Simulation summary

amorphous In-Ga-Zn oxide (In:Ga:Zn = 1:3:2), O atom (bonded to 2 Ga; to 1 In and 2 Ga without the defect; 2.54 Å from the defect) at interstitial H (charge -1; as a hydroxyl; nearest metals Ga at 2.4 Å, Ga at 2.4 Å, In at 2.6 Å, In at 2.6 Å and Ga at 3.0 Å)
functional: LAK on r²SCAN geometries
remark: such values missed their lab check; a learned potential made the glass; it may ionize in a larger cell; metals trap two of the electrons, and in HSE06 such forms are almost never as stable as charge +1
¹⁷O C_Q: -4.08 MHz

amorphous InGaZnO4, O atom (of a hydroxyl; neighbours Ga at 1.91 Å (which has 4 O), In at 2.21 Å (6 O); H at 0.974 Å; 0.97 Å from the defect) at interstitial H (charge -1; as a hydroxyl; nearest metals Ga at 2.5 Å, Ga at 2.7 Å, In at 2.7 Å, Zn at 2.7 Å and Ga at 2.8 Å)
functional: HSE06 on r²SCAN geometries
remark: such values missed their lab check; a learned potential made the glass; it may ionize in a larger cell; metals trap two of the electrons, and in HSE06 such forms are almost never as stable as charge +1; includes a lasting rearrangement of the glass; the sign means little, as η is near 1
¹⁷O C_Q: -6.08 MHz
quadrupole asymmetry parameter η: 0.98

amorphous 2:1:1 indium-gallium-zinc oxide, O atom (bonded to 2 In, 1 Ga and 1 Zn at 1.88 to 2.42 Å), pristine, quenched model 6
functional: r2SCAN meta-GGA
remark: such values missed their lab check; a learned potential made the glass
¹⁷O C_Q: -1.45 MHz
quadrupole asymmetry parameter η: 0.60

a-InGaO (In:Ga = 1:1), O atom (bonded to 1 In and 2 Ga; 3.02 Å from the defect) at an O vacancy holding one H (charge +1; as H on metal; the missing O was bonded to 1 In and 2 Ga; nearest metals Ga at 1.8 Å, In at 2.0 Å, Ga at 2.7 Å, Ga at 3.0 Å and In at 3.2 Å)
functional: HSE06 on r²SCAN geometries
remark: such values missed their lab check; a learned potential made the glass; the sign means little, as η is near 1
¹⁷O C_Q: 3.76 MHz

amorphous In-Ga-Zn oxide (In:Ga:Zn = 1:3:6), O atom (bonded to 1 In, 1 Ga and 2 Zn at 1.83 to 2.47 Å), defect-free, quenched sample 1
functional: HSE06 on r²SCAN geometries
remark: such values missed their lab check; a learned potential made the glass
¹⁷O C_Q: 3.11 MHz

amorphous 2:1:3 indium-gallium-zinc oxide, O atom (bonded to 2 In and 2 Zn at 1.95 to 2.35 Å), pristine, quenched model 2
functional: HSE06 on r²SCAN geometries
remark: such values missed their lab check; a learned potential made the glass
¹⁷O C_Q: 2.70 MHz

amorphous In-Ga-Zn oxide (In:Ga:Zn = 5:1:3), O atom (bonded to 2 In, 1 Ga and 1 Zn; 3.39 Å from the defect) at interstitial H (charge -1; as a hydroxyl; nearest metals Zn at 2.4 Å, In at 2.6 Å, In at 2.7 Å, In at 2.7 Å and In at 2.8 Å)
functional: LAK on r²SCAN geometries
remark: such values missed their lab check; a learned potential made the glass; it may ionize in a larger cell; metals trap two of the electrons, and in HSE06 such forms are almost never as stable as charge +1
¹⁷O C_Q: 0.53 MHz

amorphous 2:1:2 indium-gallium-zinc oxide, O atom (bonded to 4 In; 3.16 Å from the defect) at interstitial H (charge +1; as a hydroxyl; nearest metals Ga at 2.3 Å, Ga at 2.5 Å, Zn at 2.7 Å, Ga at 3.3 Å and In at 3.3 Å)
functional: HSE06 on r²SCAN geometries
remark: such values missed their lab check; a learned potential made the glass; includes a lasting rearrangement of the glass
¹⁷O C_Q: -1.23 MHz

amorphous In-Ga-Zn oxide (In:Ga:Zn = 4:1:1), O atom (bonded to 3 In and 1 Zn at 2.03 to 2.31 Å), defect-free, quenched sample 2
functional: r²SCAN with semicore states
remark: such values missed their lab check; a learned potential made the glass
¹⁷O C_Q: 2.74 MHz

a-InGaO (In:Ga = 2:1), O atom (bonded to 3 In; to 2 In and 1 Ga without the defect; 2.82 Å from the defect) at interstitial H (charge -1; as a hydroxyl; nearest metals Ga at 2.4 Å, In at 2.7 Å, In at 2.8 Å, In at 2.8 Å and In at 3.2 Å)
functional: HSE06 on r²SCAN geometries
remark: such values missed their lab check; a learned potential made the glass; it may ionize in a larger cell; metals trap two of the electrons, and in HSE06 such forms are almost never as stable as charge +1
¹⁷O C_Q: 6.32 MHz

amorphous 1:1:2 indium-gallium-zinc oxide, O atom (bonded to 2 Ga and 1 Zn; 2.65 Å from the defect) at interstitial H (charge -1; as a hydroxyl; nearest metals Zn at 2.4 Å, Zn at 2.4 Å, Zn at 2.5 Å, Ga at 2.8 Å and In at 3.0 Å)
functional: LAK on r²SCAN geometries
remark: such values missed their lab check; a learned potential made the glass; it may ionize in a larger cell; metals trap two of the electrons, and in HSE06 such forms are almost never as stable as charge +1
¹⁷O C_Q: -3.79 MHz